## Be at an W site in a-Ni55W45, unweighted average over sites
RPBE on r2SCAN geometries results
remark: not checked against measurements; a learned potential made the glass; only 1 site gave a value
energy of substitution with Be and W chemical potentials taken from the bulk elements: 0.15 eV

## reactant complex of the gas-phase ligand exchange Ru(Me-amd)2(CO)2 + BCl3 → Ru(Me-amd)Cl(CO)2 + BCl2N(C(CH3)(NCH3))(CH3), singlet; Me-amd: N,N'-dimethylacetamidinate
PW6B95-D3(BJ)//ωB97X-D3(BJ) results
remark: not checked against measurements
H(298 K) − ΣH(free reactants, 298 K): -112.6 kJ/mol

## the aqueous equilibrium [VO2(C4H6O6)(H2O)3]⁺ ⇌ [VO(C4H4O6)(OH)(H2O)2] + H2O + H⁺, ligand, in any protonation state: L-tartrate
ωB97M-V/SMD//B3LYP-D4 with no outer waters and a literature proton hydration energy results
remark: this method missed its lab check; the method's mean absolute error on like measurements is 4.1 log units
pK_a at 25 °C: -12.4
Δ_rG° at 25 °C: -70.5 kJ/mol

## otherwise H-covered Si(110), band of the rock of BH2 bonded to two Ge (mixed with the twist of BH2 bonded to two Ge; one mode per cell) at the reacting site after the step B2H6(g) → BH3* + BH3(g) (at two bonded surface atoms (bare Ge and bare Ge)), 1.3 nm² cell
r2SCAN+rVV10 results
remark: not checked against measurements; the product may have lower forms
surface-normal component of the infrared intensity per cell: 0.7 km/mol

## Gd-substituted polar orthorhombic HfO2 with Gd on 12.5% of cation sites and 3.12% of the O sites vacant to compensate it, coherent with the (001) plane of the polar phase at +2% biaxial strain, in its own most stable orientation, one SQS supercell (Hf28Gd4O62)
r2SCAN+rVV10 results
remark: not checked against measurements; 4f levels left out
calculated band gap E_g (counting any defect levels): 4.25 eV

## initially bare Mo(211), after adsorbing 2.1 S per nm², reaction S(g) → S(surface), 0.97 nm² cell
rev-vdW-DF2//r2SCAN+rVV10 results
remark: r2SCAN+rVV10 missed its lab check; r2SCAN+rVV10's magnetism here may be an artefact
mean energy of reaction for building up this coverage from zero: -6.05 eV

## the second transition state in the aqueous oxidation of the Si-H bond of Si(SiH3)3-H (a cluster model of silicon) by H2O2, 2 further explicit waters, etchant at 1 mol/L, multistep oxidation; at this point: H-O forms, Si-H breaks and O-O breaks
ωB97M-V/SMD//B3LYP-D4 results
Wiberg bond index of the Si–H bond to the leaving group: 0.70
intrinsic atomic orbital (IAO) charge on the Si center: 0.35 e
IAO atomic charge on the departing H atom: -0.11 e

## HfZrO4 (Pc, monoclinic), fluorine-carbon pair (F(O)–C(O)), polar orthorhombic phase, Hf and Zr in alternate (001) planes, charge 0, spin 1/2, on the O site with 1 Hf and 2 Zr at a mean 2.11 Å and the O site with 2 Hf and 2 Zr at a mean 2.19 Å, about C1 symmetry, nucleus: Zr with 6 O at 2.04 to 2.32 Å and 1 C at 2.22 Å, 2.22 Å from the atom with the most spin
r2SCAN on HSE06 geometries results
remark: this charge is never the stable one; the isotropic part lacks core polarization; in a test radical the isotropic part was over 25% off the all-electron value
⁹¹Zr dipolar hyperfine term T (A∥ = a_iso + 2T): -7.73 MHz